First-principles data

formula; space group; case; functional; density of states within about 0.4 eV of the Fermi level [states/eV per atom]
NbMoSe3Te; P3m1; -; optB88-vdW; 0.462
LiCu2Ni; P4/mmm; Ga at the Li position (GaLi), 1 out of 8; r2SCAN+rVV10; 0.403
Ti8Si7Ge; P2/m; neutral Ti vacancy (site 2 of 4), 32-atom cell; DFT-PBEsol; 0.630
Re3W4; I4mm; Ta at the W position (TaW) (site 2 of 4), Ta doping level: 5%; vdW-DF-cx; 0.716